Calculated properties

When ScTi2In in Cmcm is calculated with r2SCAN, the calculated bandgap is 0.00 eV. We ran HSE06 on MnInCrS4 in Imma and found that its calculated bandgap is 2.25 eV.